{"compound": "Hf4N5", "space_group": "I4/m", "system": "spin-orbit: if heavy", "method": "the Boltzmann equation for a metal (on r2SCAN's electron-phonon coupling, with PBEsol's spin-orbit correction)", "phonon-limited electrical resistivity at 300 K [μΩ cm]": 59.37, "lowest principal value of ρe-ph at 300 K from r2SCAN with any correction for spin-orbit interaction [μΩ cm]": 47.59, "resistivity anisotropy ρ_max/ρ_min (r2SCAN, with any spin-orbit correction)": 1.42, "electron λ_mfp (300 K, r2SCAN, any SOC correction applied) [nm]": 4.5, "electron Drude lifetime τD at T = 300 K from r2SCAN, with spin–orbit correction if any [fs]": 6.0, "electrical resistivity of a square nanowire 8 nm wide at 300 K (r2SCAN, with any SOC correction) [μΩ cm]": 68.6}
{"compound": "Sc5Ta2B12", "space_group": "P2/m, #10", "method": "r2SCAN", "calculated energy band gap [eV]": 0.0}
{"compound": "ordered K0.75Li0.25Br", "space_group": "R-3c, #167", "method": "r2SCAN+rVV10", "volume per atom [Å³ per atom]": 32}
{"compound": "Ba2Fe4OS5", "space_group": "Pmm2, #25", "method": "r2SCAN", "density [g/cm3]": 4.31, "energy above the convex hull of competing phases [meV atom⁻¹]": 52, "cohesion energy [eV per atom]": 4.69}